We ran r²SCAN+rVV10 on m-GaTe (T/K = 600) and found that its heat-carrier mean free path (median) is 31 nm, its median group velocity of heat-carrying phonons is 1.6 km s⁻¹ and its median lifetime of heat-carrying phonons is 18 ps.

When cubic Ba2 Ga1 O6 Ta1 [Fm3̄m] (T/K = 300) is calculated with r2SCAN, the heat-carrier mean free path (median) is 22 nm, the median group velocity of heat-carrying phonons is 3.0 km s⁻¹ and the median lifetime of heat-carrying phonons is 8.3 ps.

When cubic Ca1 O4 Y2 [Fd3̄m] (T/K = 300) is calculated with r2SCAN, the heat-carrier mean free path (median) is 130 nm, the median group velocity of heat-carrying phonons is 3.5 km s⁻¹ and the median lifetime of heat-carrying phonons is 34 ps.

We ran r2SCAN on tetragonal Ru1 Sn2 [I4/mcm] (T/K = 300) and found that its heat-carrier mean free path (median) is 15 nm, its median group velocity of heat-carrying phonons is 2.3 km s⁻¹ and its median lifetime of heat-carrying phonons is 6.1 ps.

When monoclinic Al2 Ga2 Ge1 O8 [C2/m] (T/K = 600) is calculated with r2SCAN, the heat-carrier mean free path (median) is 28 nm, the median group velocity of heat-carrying phonons is 4.1 km s⁻¹ and the median lifetime of heat-carrying phonons is 6.4 ps.

When monoclinic Au2 Ga1 Ni1 O6 [C2/c] (T/K = 300) is calculated with r²SCAN+U, the heat-carrier mean free path (median) is 76 nm, the median group velocity of heat-carrying phonons is 2.9 km s⁻¹ and the median lifetime of heat-carrying phonons is 22 ps.

We ran r2SCAN on cubic Fe1 Ga1 Rh1 Ti1 [F4̄3m] (T/K = 300) and found that its heat-carrier mean free path (median) is 30 nm, its median group velocity of heat-carrying phonons is 2.8 km s⁻¹ and its median lifetime of heat-carrying phonons is 13 ps.

We ran r2SCAN on monoclinic Cu4 O5 Pt1 [P2/m] (T/K = 300) and found that its heat-carrier mean free path (median) is 98 nm, its median group velocity of heat-carrying phonons is 3.0 km s⁻¹ and its median lifetime of heat-carrying phonons is 31 ps.

When tetragonal Ag1 Cu2 Nb1 Se4 [P4̄2m] (T/K = 300) is calculated with r²SCAN+rVV10, the heat-carrier mean free path (median) is 110 nm, the median group velocity of heat-carrying phonons is 1.6 km s⁻¹ and the median lifetime of heat-carrying phonons is 62 ps.

We ran r2SCAN on ZnGeAsP [R3m] (at 600 K) and found that its heat-carrier mean free path (median) is 69 nm, its median group velocity of heat-carrying phonons is 2.5 km s⁻¹ and its median lifetime of heat-carrying phonons is 28 ps.

When Ga4As3N [P-43m] (at 300 K) is calculated with r2SCAN, the heat-carrier mean free path (median) is 140 nm, the median group velocity of heat-carrying phonons is 2.5 km s⁻¹ and the median lifetime of heat-carrying phonons is 56 ps.

We ran r²SCAN+rVV10 on orthorhombic As1 In1 Se1 [Pnma] (T/K = 600) and found that its heat-carrier mean free path (median) is 22 nm, its median group velocity of heat-carrying phonons is 1.7 km s⁻¹ and its median lifetime of heat-carrying phonons is 13 ps.

When orthorhombic Cd1 Na1 O4 P1 [Pnma] (T/K = 600) is calculated with r2SCAN, the heat-carrier mean free path (median) is 7.8 nm, the median group velocity of heat-carrying phonons is 2.5 km s⁻¹ and the median lifetime of heat-carrying phonons is 2.7 ps.

We ran r²SCAN+U on MgNiSiO4 [Pnma] (at 300 K) and found that its heat-carrier mean free path (median) is 42 nm, its median group velocity of heat-carrying phonons is 4.2 km s⁻¹ and its median lifetime of heat-carrying phonons is 9.1 ps.

We ran r²SCAN+U on DyCoO3 [Pnma] (at 300 K) and found that its heat-carrier mean free path (median) is 75 nm, its median group velocity of heat-carrying phonons is 3.2 km s⁻¹ and its median lifetime of heat-carrying phonons is 20 ps.

When orthorhombic B2 Bi1 Ca1 Ga1 O7 [Cmm2] (T/K = 600) is calculated with r2SCAN, the heat-carrier mean free path (median) is 7.9 nm, the median group velocity of heat-carrying phonons is 2.7 km s⁻¹ and the median lifetime of heat-carrying phonons is 2.1 ps.

When AgNiF3 [Pnma] (at 300 K) is calculated with r²SCAN+U, the heat-carrier mean free path (median) is 3.8 nm, the median group velocity of heat-carrying phonons is 1.9 km s⁻¹ and the median lifetime of heat-carrying phonons is 2.6 ps.

When orthorhombic Ba1 In2 S2 Te2 [Cccm] (T/K = 300) is calculated with r²SCAN+rVV10, the heat-carrier mean free path (median) is 23 nm, the median group velocity of heat-carrying phonons is 1.6 km s⁻¹ and the median lifetime of heat-carrying phonons is 14 ps.

When orthorhombic As1 Be1 Ge1 P1 [I2₁2₁2₁] (T/K = 300) is calculated with r2SCAN, the heat-carrier mean free path (median) is 370 nm, the median group velocity of heat-carrying phonons is 3.2 km s⁻¹ and the median lifetime of heat-carrying phonons is 100 ps.

When monoclinic Cl6 Ir1 Sr1 [C2/c] (T/K = 300) is calculated with r²SCAN+rVV10, the heat-carrier mean free path (median) is 14 nm, the median group velocity of heat-carrying phonons is 1.9 km s⁻¹ and the median lifetime of heat-carrying phonons is 6.6 ps.

When brownmillerite Ca₂MnFeO₅ (T/K = 300) is calculated with r²SCAN+U, the heat-carrier mean free path (median) is 31 nm, the median group velocity of heat-carrying phonons is 3.4 km s⁻¹ and the median lifetime of heat-carrying phonons is 6.4 ps.

We ran r²SCAN+rVV10 on monoclinic Bi2 Se3 [P2₁/m] (T/K = 300) and found that its heat-carrier mean free path (median) is 19 nm, its median group velocity of heat-carrying phonons is 1.2 km s⁻¹ and its median lifetime of heat-carrying phonons is 15 ps.

When Na₄Ga₃Si₃O₁₂Cl sodalite (T/K = 600) is calculated with r2SCAN, the heat-carrier mean free path (median) is 33 nm, the median group velocity of heat-carrying phonons is 2.7 km s⁻¹ and the median lifetime of heat-carrying phonons is 9.6 ps.

When tetragonal Al1 In1 Sr1 Te4 [P4/nbm] (T/K = 300) is calculated with r²SCAN+rVV10, the heat-carrier mean free path (median) is 30 nm, the median group velocity of heat-carrying phonons is 1.6 km s⁻¹ and the median lifetime of heat-carrying phonons is 17 ps.

When fergusonite YTaO₄ [C2/c] (T/K = 300) is calculated with r2SCAN, the heat-carrier mean free path (median) is 22 nm, the median group velocity of heat-carrying phonons is 2.9 km s⁻¹ and the median lifetime of heat-carrying phonons is 6.8 ps.

When monoclinic Bi1 S3 Y1 [P2₁/m] (T/K = 600) is calculated with r²SCAN+rVV10, the heat-carrier mean free path (median) is 24 nm, the median group velocity of heat-carrying phonons is 1.9 km s⁻¹ and the median lifetime of heat-carrying phonons is 11 ps.

When TiCl3 [C2/c] (at 300 K) is calculated with r²SCAN+U+rVV10, the heat-carrier mean free path (median) is 15 nm, the median group velocity of heat-carrying phonons is 2.1 km s⁻¹ and the median lifetime of heat-carrying phonons is 6.2 ps.

When tetragonal Cl2 Cu3 O4 Sr2 [I4/mmm] (T/K = 300) is calculated with r2SCAN, the heat-carrier mean free path (median) is 15 nm, the median group velocity of heat-carrying phonons is 2.8 km s⁻¹ and the median lifetime of heat-carrying phonons is 5.9 ps.

We ran r2SCAN on orthorhombic Ca1 P2 Sr1 Zn1 [Cmc2₁] (T/K = 600) and found that its heat-carrier mean free path (median) is 8.8 nm, its median group velocity of heat-carrying phonons is 2.3 km s⁻¹ and its median lifetime of heat-carrying phonons is 3.5 ps.

When orthorhombic Dy1 O8 Rb1 S2 [Pnna] (T/K = 600) is calculated with r2SCAN, the heat-carrier mean free path (median) is 7.7 nm, the median group velocity of heat-carrying phonons is 2.0 km s⁻¹ and the median lifetime of heat-carrying phonons is 3.7 ps.

When monoclinic Ce1 K1 S4 Si1 [P2₁] (T/K = 600) is calculated with r²SCAN+rVV10, the heat-carrier mean free path (median) is 6.7 nm, the median group velocity of heat-carrying phonons is 2.0 km s⁻¹ and the median lifetime of heat-carrying phonons is 2.9 ps.

We ran r2SCAN on orthorhombic Ga1 Mn1 Se3 [Pnma] (T/K = 300) and found that its heat-carrier mean free path (median) is 19 nm, its median group velocity of heat-carrying phonons is 1.7 km s⁻¹ and its median lifetime of heat-carrying phonons is 11 ps.